## short-circuited VN(111)/wz-AlN(0001)/VN(111) heterostructure with each electrode terminated by its V plane, 8 cation planes thick, rock-salt VN strained to fit the film, abrupt single-domain model
spin-polarized r2SCAN+rVV10 on geometries relaxed without spin results
remark: the same calculation in HSE06 missed its lab check; the electrode is strained by up to 5.6%; an electrode reconstructed
electron Schottky barrier height with polarization pointing away from the interface: 1.58 eV
Φn (P pointing toward the interface): 3.06 eV
depth of the valence-band maximum below the electrode Fermi level (P away from the interface): 3.39 eV
Φp (P pointing toward the interface): 1.91 eV

## SiMe3Cl adsorbed on amorphous SiO2 with 4.1 Si-CH3 per nm², coverage 0.69 per nm², intact
RPA+rSE@PBEsol//r2SCAN+rVV10 results
remark: not checked against measurements; one small patch, and a learned potential made the glass
adsorption energy, defined as E(adsorbate/surface) − E(surface) − E(free adsorbate): -0.42 eV

## surface reaction *HF → *F + *H on the Ir(211) surface already carrying 14.6 fluorine atoms per nm², 1.09 nm² cell
r2SCAN+rVV10//rev-vdW-DF2 results
remark: the same calculation in rev-vdW-DF2 missed its lab check on clean surfaces' barriers; an adsorbed state may be short-lived; the layer has a lower arrangement that the search missed; the layer rearranges into a higher form than its reference, and a lower one may exist; only an estimate, as no saddle converged
activation energy from the adsorbed reactant: 1.29 eV

## a-HfO2 slab with 6.7 surface OH per nm², reaction O-H* + Hf(NMe2)4 → O-Hf(NMe2)3* + HNMe2 (Hf(NMe2)4 = tetrakis(dimethylamido)hafnium) at a full inhibitor layer of methanethiol (bound by MeSH + OH* → CH3S* + H2O; 3.3 per nm²), 1.19 nm² cell
HSE06-D3(BJ)//r2SCAN+rVV10 results
remark: not checked against measurements; from a constrained structure, not a true saddle; one patch of a glass that a learned potential made
apparent barrier (transition state vs. separated reactants): -1.40 eV
shift of the transition-state energy by the inhibitor, inhibited less uninhibited surface, each at its best site: 0.66 eV

## corundum (Al2O3), Al self-interstitial, charge +2, spin 1/2, about C3 symmetry
HSE06 results
remark: this charge is never the stable one
N↑ − N↓ summed over all Al atoms: 0.56 electrons
N↑ − N↓ summed over all O atoms: 0.43 electrons

## indium gallium oxide (amorphous, 2 In per 1 Ga), In atom (bonded to 5 O at 2.05 to 2.39 Å), defect-free, quenched sample 2
r2SCAN results
remark: such values missed their lab check, which had only other elements; a learned potential made the glass; the sign means little, as η is near 1
quadrupole coupling constant C_Q of ¹¹⁵In: -271 MHz
quadrupolar asymmetry parameter ηQ: 0.91

## GaSb (gallium antimonide), substitutional Ti impurity at the Ga site
r2SCAN+rVV10 results
closest titanium–antimony distance, charge state +1: 2.69 Å
Ti off-site displacement, q = +1: 0.15 Å
closest titanium–antimony distance, charge state 0: 2.70 Å
Ti off-site displacement, q = 0: 0.17 Å
closest titanium–antimony distance, charge state -1: 2.69 Å
Ti off-site displacement, q = -1: 0.06 Å

## self-trapped holes (peroxide, charge state +2) in amorphous In-Zn-O (In:Zn = 1:5)
r2SCAN results
remark: a learned potential made the glass; not checked against measurements, and a related check on crystals missed
standard deviation of the transition level ε(+2/0) over sites at the valence band maximum: 0.18 eV
standard deviation over sites at the valence band maximum of the transition level ε(+2/0) relative to the VBM: 0.13 eV

## Ti5Si3 (P63/mcm), Sn on Ti's site, the lowest of the inequivalent sites
PBEsol on r2SCAN geometries results
remark: not checked against measurements
Sn impurity formation energy, referenced to bulk Sn and bulk Ti: 1.97 eV

## CF3N + O channel of gas-phase CF3NO dissociation, parent molecule: trifluoronitrosomethane
r2SCAN-D4//ωB97X-D3(BJ) results
remark: not checked against measurements
bond dissociation energy at 0 K: 4.85 eV

## substrate-free Hf0.5Zr0.5O2 film 3 cation layers thick, cut parallel to the (101) plane of the tetragonal P42/nmc crystal, indexed on a 3.6 × 3.6 × 5.2 Å cell, Hf and Zr in alternate planes, with 4 × (O replaced by 2 F) on each face per 45 Å² cell
LDA on r2SCAN+rVV10 geometries results
remark: not checked against measurements; the film left that phase as it relaxed, and what it became depends on the search; the phase may yet survive in DFT
slab excess energy over the bulk crystal and isolated HF and H2O at 0 K, divided by the combined area of both faces: -1.097 J/m²
relative energy (references: monoclinic P21/c bulk, free HF and free H2O, 0 K): -429.6 meV per cation
reaction energy relative to the bare film per O replaced by 2 F, consuming HF and releasing H2O (negative if favorable): -1.782 eV
absolute electrostatic potential energy difference between the vacuum regions on either side of the slab: 0.82 eV

## zinc-blende GaP (F-43m), Zn on Ga's site, with the pure elements as reservoirs
HSE06 results
remark: not checked against measurements
ΔHf (EF = E_VBM + Eg/2): 0.35 eV
most stable charge state with the Fermi level at midgap: -1 e
formation energy E_f of the defect with charge -1 for a Fermi level at the top of the valence band: 1.48 eV

## CH3F on the Al-terminated (110) surface of Al3Ti
rev-vdW-DF2 results
ΔZPE_ads: 0.02 eV
net Bader charge of the adsorbate: -0.09 e
adsorption-induced work function shift Δφ for a surface area of 1.4 nm² per adsorbate: -0.44 eV
largest harmonic frequency of the adsorbed species: 3073 cm⁻¹

## gaseous Si(nBu)Cl2, name: butyldichlorosilicon
ωB97X-D3(BJ) results
q_Hirshfeld(Si): 0.28 e
Hirshfeld charge on the butyl ligand: -0.01 e
charge on each chlorine atom by Hirshfeld partitioning: -0.13 e
Hirshfeld Nα − Nβ for the Si atom: 0.67
Hirshfeld spin population on the butyl ligand: 0.13
Hirshfeld spin on each Cl: 0.10

## cleavage of the Al–Sb bond by HCl in water for the Al(OH)2(H2O)-SbH2 cluster model of AlSb, 3 further explicit waters, etchant at 1 mol/L, its parts already together, a path on which the metal first binds the new group
r2SCAN-D4/SMD//B3LYP-D4 results
remark: this method missed its lab check; includes the metal's uptake of water; the metal may hold too few waters
ΔG of the product complex vs. separated reactants (25 °C): -92.1 kJ/mol

## gaseous Rh(Me-amd)(CO), name: carbonyl(N,N'-dimethylacetamidinato)rhodium
B2GP-PLYP-D3(BJ)//ωB97X-D3(BJ) results
remark: not checked against measurements; lacks the spin-orbit correction
anion vertical detachment energy: 2.15 eV

## Na substituted at the Ru position in non-crystalline Ru50Ta50, mean over sites
RPBE on r2SCAN geometries results
remark: not checked against measurements; a learned potential made the glass; only 2 sites gave a value
substitution energy relative to bulk Na and bulk Ru: 3.25 eV

## gaseous TaCl5(PH3)⁻, doublet, anion of: pentachloro(phosphine)tantalum
ωB97X-D3(BJ) results
maximum Hirshfeld spin population ρs(Cl): 0.07
Hirshfeld spin population of the coordinated phosphine: 0.06

## (110) surface of CsCl-type IrAl covered by a thin melt-quenched tantalum film, layer of 26 atoms per nm², mean of 2 samples, 101 Å² surface cell
PBEsol + Boltzmann transport results
remark: the same calculation in r2SCAN missed its lab check on pure metals; a learned potential made the layer; so thin a layer can crystallize, which makes the result depend on the cell; a wider cell would probably scatter more
fraction of drift momentum lost in surface scattering, 1 - p (0 if specular): 0.458
resistivity size-effect coefficient per surface, Δρ × t, thick-film limit, average over current directions: 18.70 μΩ cm nm
(ρ_film − ρ0)·t/2 for a thick film with two identical surfaces, j ∥ [001]: 15.82 μΩ cm nm
(ρ_film − ρ0)·t/2 for a thick film with two identical surfaces, j ∥ [1-10]: 21.47 μΩ cm nm

## bare (001)-oriented monoclinic WO3 surface, ordered monolayer of the sulfonic acid C12H26O3S (R-SO3H → RSO3* + H*, R = dodecyl, H* on a surface anion)
BEEF-vdW on rev-vdW-DF2 geometries results
remark: not checked against measurements; a small difference, which magnifies errors; at one density or more, protons moved, so the layer isn't quite the equation's product
reaction energy per additional molecule as coverage goes from 1.84 to 3.69 nm⁻² (negative if favourable): -1.4 eV

## TaN (tantalum nitride) (P-6m2), H bound to the Ta vacancy, H next to 2 Ta and 4 N
RPBE on rescaled r2SCAN geometries results
remark: not checked against measurements
Eb of interstitial H to the vacancy (no ZPE, Eb > 0 for attraction): 1.24 eV
trapping energy of interstitial hydrogen at the vacancy (positive if trapping is favourable, including r2SCAN zero-point energy): 1.28 eV

## dissociative attachment process e + TeF4 → F⁻ + TeF3 in the gas phase
PBE0-D3(BJ)//ωB97X-D3(BJ) results
remark: not checked against measurements
reaction threshold energy from thermochemistry at 0 K: 1.00 eV

## Ru substituted at the W position in non-crystalline W39Si23N38, mean over sites
RPBE on r2SCAN geometries results
remark: not checked against measurements; a learned potential made the glass; some hops differ from the host atom's; sites were chosen for an easy hop of the host's atom
E_bind to an adjacent W vacancy (> 0 for attraction): 0.00 eV
vacancy-hop activation energy relative to W self-diffusion (migration barrier difference minus binding energy): -0.19 eV

## InAs (space group F-43m) doped with 2.8×10²⁰ cm⁻³ Sn occupying 1.56% of the In sublattice, periodic array of neutral dopants, at the undoped r2SCAN+rVV10 lattice, no spin-orbit coupling
r2SCAN results
remark: not checked against measurements
free-electron count per dopant: 1

## GaN (gallium nitride), Ga self-interstitial, charge +2, spin 1/2, about C3v symmetry, nucleus: N with 4 Ga at 1.95 to 1.97 Å, 2.73 Å from the atom with the most spin, mean of 3 alike
r2SCAN on HSE06 geometries results
remark: in a test radical the isotropic part was over 25% off the all-electron value
¹⁴N isotropic hyperfine coupling constant: 35.3 MHz
nitrogen-14 anisotropic hyperfine parameter (A∥ − a)/2: 3.89 MHz

## non-crystalline In–Ga–Zn oxide with [In]:[Ga]:[Zn] = 1:2:1, In atom (neighbours O at 2.03, 2.12, 2.14, 2.16, 2.26 and 2.59 Å; nearest metal Ga at 3.24 Å; 2.59 Å from the defect) at interstitial H (charge +1; as a hydroxyl; nearest metals In at 2.5 Å, Ga at 2.5 Å, In at 2.6 Å, Ga at 3.0 Å and Ga at 3.0 Å)
HSE06 ΔSCF on r2SCAN geometries results
remark: not checked against measurements; a learned potential made the glass; includes a lasting rearrangement of the glass; without the cell's charged background, about 0.2 eV higher per unit of positive charge
indium 3d core-level binding energy minus its mean value in the film without defects: 0.09 eV

## gaseous SH, name: sulfanyl radical
ωB97M-V without VV10//ωB97X-D3(BJ) results
permanent electric dipole moment: 0.75 D

## Σ3 (111)[1-10] symmetric tilt grain boundary in bcc Ta
PBEsol with spin–orbit coupling + Landauer transport results
remark: the same calculation in r2SCAN missed its lab check; a lower structure may exist; may depend on the cell's size
Sharvin-corrected specific resistance: 0.935 fΩ m²
mean electron reflectivity: 62.1 %
area-normalised Landauer conductance, G/A: 0.6646 ×10¹⁵ S/m²

## single Ag atom on free-standing monolayer 1H-MoSe2 with a V_MoSe6 vacancy complex (one Mo and its six Se neighbours missing)
r2SCAN+rVV10 results
remark: this method missed its lab check; the empty opening is metastable
binding energy at the most stable site, relative to the free atom (positive = bound): 4.21 eV
adsorption energy at the most stable site relative to bulk Ag, negative if more stable than the bulk: -1.05 eV
energy at the global minimum site vs. adatom on the pristine sheet: -3.37 eV

## non-crystalline In–Ga–Zn oxide with [In]:[Ga]:[Zn] = 2:1:2, O atom (bonded to 2 In and 1 Zn; 2.96 Å from the defect) at an O vacancy holding one H (charge -1; as H on metal; the missing O was bonded to 3 In and 1 Ga; nearest metals Ga at 1.6 Å, In at 2.2 Å, In at 2.4 Å, In at 2.5 Å and Ga at 3.4 Å)
LAK on r2SCAN geometries results
remark: such values missed their lab check; a learned potential made the glass; it may ionize in a larger cell; metals trap two of the electrons, and in HSE06 such forms are almost never as stable as charge +1; includes a lasting rearrangement of the glass
C_Q (e²qQ/h) of ¹⁷O: 5.31 MHz

## gas-phase reaction Cr(CO)5(NH3) → Cr(CO)5 + NH3
ωB97M(2)//PBE0-D3(BJ) results
remark: this method missed its lab check
bond dissociation enthalpy (BDE) at 298 K: 133.0 kJ/mol

## the aqueous equilibrium [Ni(H2O)6]²⁺ + C7H5N2⁻ ⇌ [Ni(C7H5N2)(H2O)5]⁺ + H2O, ligand, in any protonation state: benzimidazole
PBE0-D3(BJ)/SMD//B3LYP-D4 with 12 explicit outer waters results
remark: the same calculation in ωB97M-V/SMD missed its lab check; the method's mean absolute error on like measurements is 2.2 log units
log10 K_assoc at T = 25 °C: 9.6